DFT results

AlN (aluminium nitride), Sn atom occupying an Al lattice site, overall spin moment 1 μB when the defect charge is 0, 0 μB when it is -1 | r²SCAN (remark: one charge is never the lowest (negative U); this method missed its lab check) | acceptor level (0/-) above E_v: 3.81 eV | acceptor level (0/-) below E_c: 1.10 eV
Cl atom elimination from MoCl3Br2 upon gas-phase electron capture to leave the MoCl2Br2⁻ anion | r2SCAN-D4//ωB97X-D3(BJ) (remark: not checked against measurements) | thermodynamic energy threshold E_thr at 0 K: -0.55 eV
NH3 adsorbed on NH-precovered Ru(0001) with 5.9 NH per nm², slab cell with a surface area of 1.02 nm² | rev-vdW-DF2 | shortest interfacial N–Ru bond, adsorbate N to surface Ru: 2.20 Å | r(N–H) within the adsorbate: 1.02 Å
gas-phase dissociative ionization e⁻ + WO2(NMe2)2 → WO(NMe2)2 + O⁺ + 2 e⁻ | ωB97M-V//ωB97X-D3(BJ) (remark: not checked against measurements) | thermodynamic energy threshold E_thr at 0 K: 20.81 eV
α-quartz silicon(IV) oxide (space group P3_221, trigonal), As atom occupying a Si lattice site adjacent to an interstitial F atom, minimum-energy configuration at every charge state | HSE06 (remark: the supercell may bias an open shell's anisotropy; not checked against measurements) | change in defect formation energy at -1.5% volumetric strain under hydrostatic deformation, charge state +1, Fermi level at the VBM: 13 meV | change in defect formation energy at +1.5% volumetric strain under hydrostatic deformation, charge state +1, Fermi level at the VBM: -5 meV | strain-induced shift in formation energy under -2% in-plane biaxial strain on (001), q = +1, E_F = E_VBM: 38 meV | change in defect formation energy at -1% strain under uniaxial stress along [100] for charge state +1, most favorable orientation, Fermi level at the VBM: -8 meV | change in defect formation energy at +1% strain under uniaxial stress along [100] for charge state +1, most favorable orientation, Fermi level at the VBM: -10 meV
dissociation of adsorbed H2O into adsorbed OH and H on W(110) | rev-vdW-DF2 (remark: not checked against measurements) | reaction energy with each species adsorbed separately: -1.32 eV
Ge (germanium), substitutional Hf, 1×10²⁰ cm⁻³ neutral defects, hafnium relaxed off-site into a vacancy–interstitial-like configuration | r2SCAN + T-matrix and Boltzmann transport (remark: this method missed its lab check; rough, as its electronic state depends on the k-points) | mean defect-induced phonon scattering rate at 0.5 THz: 0.77 ns⁻¹ | mean defect-induced phonon scattering rate at 1 THz: 55 ns⁻¹ | mean defect-induced phonon scattering rate at 1.5 THz: 150 ns⁻¹ | mean defect-induced phonon scattering rate at 2 THz: 96 ns⁻¹ | mean defect-induced phonon scattering rate at 3 THz: 150 ns⁻¹ | mean defect-induced phonon scattering rate at 4 THz: 170 ns⁻¹
titanium-doped HfO2 in the polar Pca2_1 phase, Ti on 12.5% of cation sites, coherently strained (111) film, 0% biaxial, disorder represented by one Hf28Ti4O64 quasirandom cell, single ferroelectric domain, 1-axis long, 3-axis parallel to the fluorite-referenced polarization | r²SCAN (remark: not checked against measurements) | second-order elastic constant C44: 89 GPa | second-order elastic constant C55: 74 GPa | second-order elastic constant C66: 125 GPa
amorphous In-Ga-Zn oxide (In:Ga:Zn = 1:2:1), O atom (bonded to 1 In and 2 Ga; 2.67 Å from the defect) at an O vacancy holding one H (charge -1; as H on metal; the missing O was bonded to 1 In, 2 Ga and 1 Zn; nearest metals Ga at 1.6 Å, In at 1.8 Å, Ga at 2.1 Å, Zn at 2.6 Å and Zn at 3.6 Å) | r²SCAN (remark: such values missed their lab check; a learned potential made the glass; metals trap two of the electrons, and in HSE06 such forms are almost never as stable as charge +1) | ¹⁷O quadrupolar coupling constant C_Q: 6.10 MHz | electric field gradient asymmetry parameter: 0.40
one Mo atom on free-standing monolayer 1T-TiS2 with two S vacancies, one in each face and as close as they can be | HSE06+rVV10 on r2SCAN+rVV10 geometries (remark: not checked against measurements; the empty opening is metastable; a trap on the path costs more to leave; assumes that the spin changes freely) | ΔE‡ for passage through the sheet, relative to the landing site: 0.84 eV
beta-LiPb (space group Pm-3m), r2SCAN structure | LAK + Boltzmann transport with a constant relaxation time (remark: the same calculation in r2SCAN missed its lab check on Hall coefficients for a constant mean free path; the lattice has imaginary phonons at 295 K in one or more functionals) | ordinary Hall coefficient R_0 in the weak-field limit at 295 K (negative for electron-like carriers): -0.089 ×10⁻¹⁰ m³/C
thermal ALD process for MoSi2 with Mo(CO)6 as the first precursor and SiH3Cl as the second reactant on Si-terminated tetragonal MoSi2(112), doses: 10 Pa for 2 s then 100 Pa for 10 s, with 5 s purges | a mean-field microkinetic model on optB88-vdW//rev-vdW-DF2 (worse than guessing on published processes) (remark: this model missed its lab check; the model has no sink for the precursor's carbon, so any that stays limits growth; saturation is unsure, as dense layers rebuild the surface; no growth of MoSi2, with solid SiC favoured; that may be false, as this functional puts deposition too far uphill; not yet steady) | net Mo GPC at 200 °C: 0.00 atoms/nm² | net Si GPC at 200 °C: 0.00 atoms/nm²
HfN (hafnium(III) nitride) (space group Fm-3m, cubic), migration of the Ru interstitial | r²SCAN (remark: not checked against measurements) | energy of the true interstitial relative to the lowest-energy configuration, in which it occupies a host site: 0.13 eV
InGaZnO4 (indium gallium zinc oxide) (space group P2/m, monoclinic), Hf atom occupying an In lattice site adjacent to an O self-interstitial, Ga and Zn ordered in rows, charge +2, spin 1/2, on the In site with 6 O at a mean 2.19 Å, about Cs symmetry, nucleus: O with 1 Zn at 2.03 Å, 1 Hf at 2.17 Å and 2 In at 2.17 to 2.19 Å, 2.67 Å from the atom with the most spin, mean of 2 alike | HSE06 (remark: the sign means little, as η is near 1) | ¹⁷O NQCC: 0.52 MHz | asymmetry parameter η: 0.99
single Pt adatom on bare Ti-terminated TiN(111) | transition-state theory on r2SCAN+rVV10 with rev-vdW-DF2's prefactor (remark: this method missed its lab check on barriers; the program warned about an electronic state; the slab's magnetism may be an artefact) | hopping rate per path in the easiest direction at 25 °C: 3.7e+07 s⁻¹ | hopping rate per path in the easiest direction at 100 °C: 3.1e+08 s⁻¹ | hopping rate per path in the easiest direction at 250 °C: 3.5e+09 s⁻¹ | hopping rate per path in the easiest direction at 400 °C: 1.3e+10 s⁻¹
bare molybdenum(110), reaction Si(OH)(OtBu)3 → Si(OH)(OtBu)2* + OtBu* (Si(OH)(OtBu)3 = tris(tert-butoxy)(hydroxy)silane), in-plane cell area 1.12 nm² | r2SCAN+rVV10 (remark: this method missed its lab check on barriers; crowded by its periodic images; the adsorbed molecule has a nearly broken bond) | activation energy from the adsorbed state: 0.26 eV